First-principles data

DFT-PBEsol gives awaruite (Ni₃Fe) (ε_biax = -1.2% in the (001) plane) a density of states within about 0.2 eV of the Fermi level of 0.741 states/eV per atom, a mean Fermi velocity of 2.965 10⁵ m/s, a spin polarisation near the Fermi level of -57.83 %, a largest spin moment on one atom of 2.854 μB, an energy relative to the unstrained cell of 2.874 meV/atom and a mean in-plane stress, positive in tension of -3.886 GPa. In experiments on unstrained Ni3Fe (Cu3Au type, Pm-3m), the ordered moment is 2.99 μB (for Fe, ordered state).

DFT (r2SCAN) gives HfNb₂Mn₃ (space group No. 123) a density of states within about 0.2 eV of the Fermi level of 0.567 states/eV per atom, a spin polarisation near the Fermi level of -43.88 % and a largest spin moment on one atom of 0.289 μB.

r²SCAN+rVV10 gives Ta₂Al (space group No. 189) a density of states within about 0.2 eV of the Fermi level of 0.915 states/eV per atom.

DFT-PBEsol gives V₄SnC₂Se (space group No. 187) a density of states within about 0.2 eV of the Fermi level of 0.728 states/eV per atom, a shear modulus (Hill average) of 95.02 GPa, a Young's modulus (Hill average) of 241.7 GPa, an elastic constant C11 of 289.4 GPa, an elastic constant C12 of 87.84 GPa and an elastic constant C13 of 135.9 GPa.

HISS predicts that Ti₃O (space group No. 167) (in the Zr₃O lattice) has a density of states within about 0.2 eV of the Fermi level of 0.406 states/eV per atom.

r²SCAN+rVV10 gives Hf₃Mn₂In (space group No. 65) (in the Hf₃Ti₂In lattice) a density of states within about 0.2 eV of the Fermi level of 0.778 states/eV per atom, a spin polarisation near the Fermi level of -23.15 % and a largest spin moment on one atom of 3.944 μB.

DFT (r2SCAN) gives BaPt₄Cd (space group No. 216) (+2% biaxial strain in (001), no Poisson relaxation) a density of states within about 0.2 eV of the Fermi level of 0.722 states/eV per atom, an energy relative to the unstrained cell of 13.60 meV/atom and a mean in-plane stress, positive in tension of 5.305 GPa.

SOGGA predicts that ZrTa3C4 (space group Cmmm) has a density of states within about 0.2 eV of the Fermi level of 0.294 states/eV per atom.

DFT (LDA) predicts that LaAg2Al3 (space group P6/mmm) has a density of states within about 0.2 eV of the Fermi level of 0.292 states/eV per atom.

vdW-DF-C09 predicts that Hf₃Mn₂Pd (space group No. 123) has a density of states within about 0.2 eV of the Fermi level of 0.546 states/eV per atom.

DFT (r2SCAN) gives ordered Sn₀.₇₅Ge₀.₂₅ (space group No. 225) (remark: doubtful: the k-mesh, or the interpolation on it, may be too coarse) a density of states within about 0.2 eV of the Fermi level of 0.494 states/eV per atom and a mean Fermi velocity of 13.18 10⁵ m/s.

hybrid DFT (HSE06) gives ScZn₂ (space group No. 191) a density of states within about 0.2 eV of the Fermi level of 0.471 states/eV per atom and a mean Fermi velocity of 6.420 10⁵ m/s.